First-principles data

melt-quenched amorphous Al31.2La8.8O60 by r2SCAN+rVV10 (remark: a learned potential made the glass) → Cahill–Pohl κ_min at 300 K 1.1 W m⁻¹ K⁻¹, high-temperature limit of the Cahill-Pohl minimum thermal conductivity 1.3 W m⁻¹ K⁻¹, longitudinal sound velocity v_l 6.16 km s⁻¹, transverse sound speed c_T 3.33 km s⁻¹
melt-quenched amorphous Ta27.3Ge1.4O71.2 by r2SCAN+rVV10 (remark: a learned potential made the glass) → Cahill–Pohl κ_min at 300 K 0.74 W m⁻¹ K⁻¹, high-temperature limit of the Cahill-Pohl minimum thermal conductivity 0.79 W m⁻¹ K⁻¹, longitudinal sound velocity v_l 3.86 km s⁻¹, transverse sound speed c_T 2.25 km s⁻¹
melt-quenched amorphous B19.8Si11.4Ti5.5O63.4 by r2SCAN+rVV10 (remark: a learned potential made the glass) → Cahill–Pohl κ_min at 300 K 0.91 W m⁻¹ K⁻¹, high-temperature limit of the Cahill-Pohl minimum thermal conductivity 1.0 W m⁻¹ K⁻¹, longitudinal sound velocity v_l 4.67 km s⁻¹, transverse sound speed c_T 2.68 km s⁻¹
melt-quenched amorphous germanium-antimony-tellurium-selenium (12 at.% Ge, 19 at.% Sb, 38 at.% Te and 31 at.% Se) by r2SCAN+rVV10 (remark: a learned potential made the glass; its conductivities tend to be high) → Cahill–Pohl κ_min at 300 K 0.24 W m⁻¹ K⁻¹, high-temperature limit of the Cahill-Pohl minimum thermal conductivity 0.24 W m⁻¹ K⁻¹, longitudinal sound velocity v_l 2.13 km s⁻¹, transverse sound speed c_T 1.15 km s⁻¹
melt-quenched amorphous Hf27.9La7.4O60.1N4.5 by r2SCAN+rVV10 (remark: a learned potential made the glass) → Cahill–Pohl κ_min at 300 K 0.84 W m⁻¹ K⁻¹, high-temperature limit of the Cahill-Pohl minimum thermal conductivity 0.92 W m⁻¹ K⁻¹, longitudinal sound velocity v_l 4.66 km s⁻¹, transverse sound speed c_T 2.40 km s⁻¹
melt-quenched amorphous antimony-tellurium-selenium (36 at.% Sb, 39 at.% Te and 25 at.% Se) by r2SCAN+rVV10 (remark: a learned potential made the glass; its conductivities tend to be high) → Cahill–Pohl κ_min at 300 K 0.24 W m⁻¹ K⁻¹, high-temperature limit of the Cahill-Pohl minimum thermal conductivity 0.25 W m⁻¹ K⁻¹, longitudinal sound velocity v_l 2.24 km s⁻¹, transverse sound speed c_T 1.18 km s⁻¹
amorphous In17Sb12Te63Se8 by r2SCAN+rVV10 (remark: a learned potential made the glass; its conductivities tend to be high) → Cahill–Pohl κ_min at 300 K 0.24 W m⁻¹ K⁻¹, high-temperature limit of the Cahill-Pohl minimum thermal conductivity 0.25 W m⁻¹ K⁻¹, longitudinal sound velocity v_l 2.30 km s⁻¹, transverse sound speed c_T 1.23 km s⁻¹
amorphous Sb40S50Te10 by r2SCAN+rVV10 (remark: a learned potential made the glass; its conductivities tend to be high) → Cahill–Pohl κ_min at 300 K 0.30 W m⁻¹ K⁻¹, high-temperature limit of the Cahill-Pohl minimum thermal conductivity 0.31 W m⁻¹ K⁻¹, longitudinal sound velocity v_l 2.50 km s⁻¹, transverse sound speed c_T 1.36 km s⁻¹
melt-quenched amorphous Nb22.5Ti7.1O70.4 by r2SCAN+rVV10 (remark: a learned potential made the glass) → Cahill–Pohl κ_min at 300 K 0.90 W m⁻¹ K⁻¹, high-temperature limit of the Cahill-Pohl minimum thermal conductivity 1.0 W m⁻¹ K⁻¹, longitudinal sound velocity v_l 4.99 km s⁻¹, transverse sound speed c_T 2.69 km s⁻¹
melt-quenched amorphous Ga19.1In10.3Sn8.8O61.8 by r2SCAN+rVV10 (remark: a learned potential made the glass) → Cahill–Pohl κ_min at 300 K 1.0 W m⁻¹ K⁻¹, high-temperature limit of the Cahill-Pohl minimum thermal conductivity 1.1 W m⁻¹ K⁻¹, longitudinal sound velocity v_l 5.38 km s⁻¹, transverse sound speed c_T 2.74 km s⁻¹
amorphous Si77N23 at 2.402 g/cm³ by r2SCAN+rVV10 (remark: a learned potential made the glass) → Cahill–Pohl κ_min at 300 K 1.2 W m⁻¹ K⁻¹, high-temperature limit of the Cahill-Pohl minimum thermal conductivity 1.5 W m⁻¹ K⁻¹, longitudinal sound velocity v_l 8.07 km s⁻¹, transverse sound speed c_T 4.75 km s⁻¹
melt-quenched amorphous Si0.71B0.29:H (38 at.% H, ρ = 1.761 g/cm³) by r2SCAN+rVV10 (remark: a learned potential made the glass; the alloy has partly unmixed) → Cahill–Pohl κ_min at 300 K 1.1 W m⁻¹ K⁻¹, high-temperature limit of the Cahill-Pohl minimum thermal conductivity 1.3 W m⁻¹ K⁻¹, longitudinal sound velocity v_l 6.32 km s⁻¹, transverse sound speed c_T 3.72 km s⁻¹
melt-quenched amorphous In33Mg8.8O58.2 by r2SCAN+rVV10 (remark: a learned potential made the glass) → Cahill–Pohl κ_min at 300 K 0.94 W m⁻¹ K⁻¹, high-temperature limit of the Cahill-Pohl minimum thermal conductivity 1.1 W m⁻¹ K⁻¹, longitudinal sound velocity v_l 5.19 km s⁻¹, transverse sound speed c_T 2.66 km s⁻¹
melt-quenched amorphous germanium-antimony-tellurium (38.1 at.% Ge, 9.5 at.% Sb and 52.4 at.% Te) by r2SCAN+rVV10 (remark: a learned potential made the glass; its conductivities tend to be high) → Cahill–Pohl κ_min at 300 K 0.28 W m⁻¹ K⁻¹, high-temperature limit of the Cahill-Pohl minimum thermal conductivity 0.29 W m⁻¹ K⁻¹, longitudinal sound velocity v_l 2.50 km s⁻¹, transverse sound speed c_T 1.33 km s⁻¹
melt-quenched amorphous silicon-carbon-nitrogen-oxygen (22 at.% Si, 54 at.% C, 14 at.% N and 10 at.% O, ρ = 2.592 g/cm³) by r2SCAN+rVV10 (remark: a learned potential made the glass) → Cahill–Pohl κ_min at 300 K 1.6 W m⁻¹ K⁻¹, high-temperature limit of the Cahill-Pohl minimum thermal conductivity 2.6 W m⁻¹ K⁻¹, longitudinal sound velocity v_l 10.2 km s⁻¹, transverse sound speed c_T 5.94 km s⁻¹
melt-quenched amorphous arsenic-selenium (22 at.% As and 78 at.% Se) by r2SCAN+rVV10 (remark: a learned potential made the glass; its conductivities tend to be high) → Cahill–Pohl κ_min at 300 K 0.23 W m⁻¹ K⁻¹, high-temperature limit of the Cahill-Pohl minimum thermal conductivity 0.24 W m⁻¹ K⁻¹, longitudinal sound velocity v_l 2.01 km s⁻¹, transverse sound speed c_T 1.06 km s⁻¹
melt-quenched amorphous Nb17.2Ti11.2Ta1.8O69.8 by r2SCAN+rVV10 (remark: a learned potential made the glass) → Cahill–Pohl κ_min at 300 K 0.99 W m⁻¹ K⁻¹, high-temperature limit of the Cahill-Pohl minimum thermal conductivity 1.1 W m⁻¹ K⁻¹, longitudinal sound velocity v_l 5.37 km s⁻¹, transverse sound speed c_T 2.91 km s⁻¹
amorphous La53Al41Zr6 oxide by r2SCAN+rVV10 (remark: a learned potential made the glass) → Cahill–Pohl κ_min at 300 K 0.88 W m⁻¹ K⁻¹, high-temperature limit of the Cahill-Pohl minimum thermal conductivity 0.98 W m⁻¹ K⁻¹, longitudinal sound velocity v_l 5.20 km s⁻¹, transverse sound speed c_T 2.64 km s⁻¹
amorphous Si54Al33Ca13 oxide by r2SCAN+rVV10 (remark: a learned potential made the glass; the cells have voids) → Cahill–Pohl κ_min at 300 K 1.1 W m⁻¹ K⁻¹, high-temperature limit of the Cahill-Pohl minimum thermal conductivity 1.2 W m⁻¹ K⁻¹, longitudinal sound velocity v_l 5.88 km s⁻¹, transverse sound speed c_T 3.48 km s⁻¹
melt-quenched amorphous Si31.7Al4.7O49.6N14 by r2SCAN+rVV10 (remark: a learned potential made the glass) → Cahill–Pohl κ_min at 300 K 1.2 W m⁻¹ K⁻¹, high-temperature limit of the Cahill-Pohl minimum thermal conductivity 1.5 W m⁻¹ K⁻¹, longitudinal sound velocity v_l 7.00 km s⁻¹, transverse sound speed c_T 4.08 km s⁻¹
melt-quenched amorphous germanium-silicon-antimony-tellurium (29 at.% Ge, 24 at.% Si, 16 at.% Sb and 31 at.% Te) by r2SCAN+rVV10 (remark: a learned potential made the glass; its conductivities tend to be high) → Cahill–Pohl κ_min at 300 K 0.39 W m⁻¹ K⁻¹, high-temperature limit of the Cahill-Pohl minimum thermal conductivity 0.40 W m⁻¹ K⁻¹, longitudinal sound velocity v_l 3.13 km s⁻¹, transverse sound speed c_T 1.78 km s⁻¹
amorphous Sn34Al32In20Ga14 oxide by r2SCAN+rVV10 (remark: a learned potential made the glass) → Cahill–Pohl κ_min at 300 K 1.1 W m⁻¹ K⁻¹, high-temperature limit of the Cahill-Pohl minimum thermal conductivity 1.2 W m⁻¹ K⁻¹, longitudinal sound velocity v_l 5.74 km s⁻¹, transverse sound speed c_T 3.00 km s⁻¹
amorphous Bi50Zr50 oxide by r2SCAN+rVV10 (remark: a learned potential made the glass; the cells have voids) → Cahill–Pohl κ_min at 300 K 0.68 W m⁻¹ K⁻¹, high-temperature limit of the Cahill-Pohl minimum thermal conductivity 0.73 W m⁻¹ K⁻¹, longitudinal sound velocity v_l 3.84 km s⁻¹, transverse sound speed c_T 2.09 km s⁻¹
melt-quenched amorphous SiB0.065N0.234 (ρ = 2.387 g/cm³) by r2SCAN+rVV10 (remark: a learned potential made the glass) → Cahill–Pohl κ_min at 300 K 1.2 W m⁻¹ K⁻¹, high-temperature limit of the Cahill-Pohl minimum thermal conductivity 1.5 W m⁻¹ K⁻¹, longitudinal sound velocity v_l 8.14 km s⁻¹, transverse sound speed c_T 4.76 km s⁻¹